Task: estimate the r2SCAN result for Ir1 Ru3 in Pm-3m, cubic.
Answer: bulk modulus K 347 GPa

Q: What does r2SCAN+rVV10 give for CsSc3Zr4N8 in P2/m?
A: The bulk modulus K is 184 GPa.

Task: estimate the r2SCAN result for LiMg2Zn3Be3ScSe10 in Pm.
Answer: bulk modulus K 57 GPa

Q: What does r2SCAN give for InV3O8 in P21/m?
A: The bulk modulus K is 24 GPa.

Task: estimate the r2SCAN result for Ba4 Li1 N8 Ta3 in P21/c, monoclinic.
Answer: bulk modulus K 71 GPa

Q: What does r2SCAN give for Ge1 Hf2 O6 in I41/a, tetragonal?
A: The bulk modulus K is 231 GPa.

Task: estimate the r2SCAN+rVV10 result for Cl13 K1 Nb3 Y1 in P3, trigonal.
Answer: bulk modulus K 17 GPa

Task: estimate the r2SCAN result for Au1 Ca1 Ga1 in Pnma, orthorhombic.
Answer: bulk modulus K 72 GPa

Q: What does r2SCAN+rVV10 give for P3 S6 Tm4 Y3 in P31m, trigonal?
A: The bulk modulus K is 67 GPa.

Task: estimate the r2SCAN+rVV10 result for Bi1 F3 O3 Rh2 in P31m, trigonal.
Answer: bulk modulus K 96 GPa

Task: estimate the r2SCAN result for B6 Cu1 Na5 Nd4 O18 in Cm, monoclinic.
Answer: bulk modulus K 96 GPa

Q: What does r2SCAN give for Ca3 Mo1 O6 in R3, rhombohedral?
A: The bulk modulus K is 115 GPa.